At the TASK level, an atomically thin sheet of RhPoAt (C2/m) (layer count 2) shows an ionization potential of 4.37 eV. At the PBEsol level, Co substituting for Pd in Fe3PtPdNi3 (P4mm) (1 in 4) shows a density of states within about 0.4 eV of the Fermi level of 1.002 states/eV per atom, a spin polarisation near the Fermi level of -38.87 %, a net spin moment of the cell of 44.64 μB and a largest spin moment on one atom of 2.873 μB. According to r2SCAN, a (001)-oriented SrMgAu surface (Pnma) (17.8 Å thick film) has a density of states within about 0.2 eV of the Fermi level of 0.546 states/eV per atom. According to r2SCAN, the point defect Sn_I[0] (4-fold site) in HgTl₂SnI₄ (C2/m) (24-atom simulation cell) (remark: doubtful: the moment doesn't fit the electron count, so bands are partly filled on this k-mesh) has a net spin moment of the cell of 0.500 μB and a largest spin moment on one atom of 0.138 μB. At the HSE12s level, a (0001)-oriented Y₂Pd₆B surface (R-3m) (4.6 Å thick film) shows a theoretical band gap of 0.00 eV. At the r2SCAN level, the point defect Cu_Pd in CaPdAgZn (R3m) (1 in every 8 substituted) shows a density of states within about 0.4 eV of the Fermi level of 0.381 states/eV per atom. At the PBEsol level, the point defect Pt_Pd in 1T-PdSe₂ (P-3m1) (1 in every 9 substituted) shows a density of states within about 0.4 eV of the Fermi level of 0.384 states/eV per atom. At the r2SCAN+D3(BJ) level, ZrSn₃Te₇S (Pm) (remark: doubtful: it includes the strain energy of another functional's geometry) shows an energy of mixing from ZrSn3S8 and ZrSn3Te8 in the P2/m structure of 13.35 meV/atom. At the r2SCAN level, the point defect Oᵢ[0] in ordered In₀.₅Al₀.₅O (R-3m) (28-atom simulation cell) shows a largest shift of a host atom of 0.279 Å. At the PBEsol level, RhPt5Zn6 (P2/m) shows a density of states within about 0.4 eV of the Fermi level of 0.282 states/eV per atom. At the PET-OMat-S (machine-learned potential) level, VMoGe₄ (Cmme) shows a bulk modulus of 145 GPa. According to r2SCAN, ZnIn₂Se₂S₂ (Cmm2) has a longitudinal speed of sound in a polycrystal of 3.925 km/s, a transverse speed of sound in a polycrystal of 2.177 km/s and an elastic Debye temperature of 245.0 K.